First-principles data

Calculations on the Ti2Ru4PtAl3 (11-20) surface [R3m, no. 160] (6.4 Å thin film) with HSE06 yield an electronic density of states near the Fermi level (within about 0.2 eV) of 0.338 states/eV per atom.

Calculations on a 2D sheet of SnAsSe3 [P63mc, no. 186] (layer count 2) with LDA yield an electronic density of states near the Fermi level (within about 0.2 eV) of 0.523 states/eV per atom.

Calculations on the Np2Pd2In (1 0 0) surface [P4/mbm, no. 127] (3.8 Å thin film) with PBEsol+SOC (remark: not the ground state; doubtful) yield an electronic density of states near the Fermi level (within about 0.2 eV) of 2.806 states/eV per atom.

With PBEsol, we obtain for the VFeSb (11-20) surface [P63/mmc, no. 194] (8.7 Å thin film) (remark: doubtful) an electronic density of states near the Fermi level (within about 0.2 eV) of 1.035 states/eV per atom, a spin polarization P close to the Fermi level of 14.51 % and a maximum site-projected spin moment of 2.049 μ_B.

Calculations on the (11-20) surface of IrRh2CoAl4 [R-3m] (6.2 Å film) with HSE06 (remark: doubtful) yield an electronic density of states near the Fermi level (within about 0.2 eV) of 0.224 states/eV per atom and a spin polarization P close to the Fermi level of -7.21 %.

Calculations on the MgHfNiCu (1 1 0) surface [F-43m, no. 216] (4.4 Å thin film) with SG4 yield an electronic density of states near the Fermi level (within about 0.2 eV) of 0.863 states/eV per atom.

With vdW-DF2, we obtain for the Mo2Rh2Pt5 (1 0 0) surface [C2/m, no. 12] (16.5 Å thin film) an electronic density of states near the Fermi level (within about 0.2 eV) of 0.957 states/eV per atom.

Calculations on the (100) surface of FeSb2O6 [P42/mnm] (9.4 Å film) with N12 yield an electronic density of states near the Fermi level (within about 0.2 eV) of 0.245 states/eV per atom and a maximum site-projected spin moment of 3.586 μ_B.

With PBEsol, we obtain for Fe2ZnAl [I-4m2, no. 119] an electronic density of states near the Fermi level (within about 0.2 eV) of 0.731 states/eV per atom, an average band velocity magnitude at E_F of 3.416 10⁵ m/s, a spin polarization P close to the Fermi level of -38.22 %, a single-crystal elastic constant C11 of 159.6 GPa, a single-crystal elastic constant C12 of 170.9 GPa and a single-crystal elastic constant C13 of 134.5 GPa.

Calculations on LaBi3 [I4/mmm, no. 139] with r2SCAN yield an electronic density of states near the Fermi level (within about 0.2 eV) of 0.679 states/eV per atom and an average band velocity magnitude at E_F of 7.098 10⁵ m/s.

Calculations on the CaSc4Ni5 (1 0 1) surface [P4/mmm, no. 123] (12.4 Å thin film) with r2SCAN yield an electronic density of states near the Fermi level (within about 0.2 eV) of 0.708 states/eV per atom.

With LDA, we obtain for the (001) surface of Ca3Ir2Zn3 [Cmcm] (14.8 Å film) an electronic density of states near the Fermi level (within about 0.2 eV) of 0.243 states/eV per atom.

With r2SCAN, we obtain for the Rh7In3 (1 0 0) surface [C2/m, no. 12] (13.7 Å thin film) an electronic density of states near the Fermi level (within about 0.2 eV) of 1.151 states/eV per atom.

With MS0, we obtain for a (010) slab of Cu2SnS3 (~11 Å thick, indexed on the ordered crystal's axes, outermost S replaced by Te) an electronic density of states near the Fermi level (within about 0.2 eV) of 0.140 states/eV per atom.

With r2SCAN, we obtain for the (100) surface of LaPd4Sn2 [P42/mnm] (12.0 Å film) an electronic density of states near the Fermi level (within about 0.2 eV) of 0.493 states/eV per atom.

With HSE06, we obtain for a (100) slab of SrScP (film thickness ~10 Å, plane indexed on the ordered lattice) an electronic density of states near the Fermi level (within about 0.2 eV) of 0.472 states/eV per atom.